monoclinic Ga<sub>2</sub>V<sub>2</sub>Nb (C2/m), (001) facet, 14.5-Å-thick slab by vdW-DF-C09 -> calculated band gap 0.00 eV
Rh2In2Sn (P4/mbm), (101) surface, 11.4 Å film by DFT-LDA -> calculated band gap 0.00 eV
tetragonal Cd<sub>4</sub>MgO<sub>5</sub> (I-4), (100) facet, 15.7-Å-thick slab by DFT (PBEsol) (remark: doubtful: the gap is so narrow that the bands may be crossed or inverted) -> calculated band gap 0.12 eV
tetragonal PtPdGe (P4/nmm), (100) facet, 9.6-Å-thick slab by r2SCAN meta-GGA -> calculated band gap 0.00 eV
Y3Sb2Se (P-3m1), (11-20) surface, 8.5 Å film by HISS+SOC -> calculated band gap 0.00 eV
ZnIrMg, (110)-oriented film, thickness ~9 Å, Cd replacing the outermost Mg atoms by HISS+SOC -> calculated band gap 0.00 eV
tetragonal ZnCu<sub>4</sub>La<sub>5</sub> (P4/mmm), (101) facet, 3.5-Å-thick slab by vdW-DF -> calculated band gap 0.00 eV
CmCl3 (P63/m), (0001) surface, 6.2 Å film by r2SCAN meta-GGA -> calculated band gap 3.05 eV
monoclinic Hf<sub>3</sub>Fe<sub>2</sub>Si<sub>4</sub> (C2/m) by HSE06 hybrid DFT -> calculated band gap 0.00 eV
tetragonal MgFr<sub>2</sub>F<sub>4</sub> (I4/mmm), (100) facet, 6.3-Å-thick slab by HISS -> calculated band gap 6.19 eV
tetragonal SnPb<sub>3</sub>Se<sub>4</sub> (I4/mmm), (100) facet, 15.2-Å-thick slab by HSE06 hybrid DFT -> calculated band gap 0.70 eV
monoclinic Au<sub>5</sub>Sc (C2/m) by r2SCAN meta-GGA -> calculated band gap 0.00 eV
orthorhombic GaCd<sub>2</sub>AgSe<sub>4</sub> (Fmm2) by HSEsol -> calculated band gap 1.29 eV [lab value: GaCd2AgSe4 (phase not stated): band gap 1.74 eV (77 K, approximate value)]
La4YGa5 (P4/mmm), (101) surface, 14.4 Å film by HSE06 hybrid DFT -> calculated band gap 0.00 eV
ThCr2Si2-type Ir<sub>2</sub>GdSi<sub>2</sub>, (100) facet, 8.1-Å-thick slab by HSE06 hybrid DFT (remark: not the ground state) -> calculated band gap 0.00 eV
tetragonal SrS<sub>3</sub> (strontium trisulfide) (P-42<sub>1</sub>m) by HSE06 hybrid DFT -> calculated band gap 2.65 eV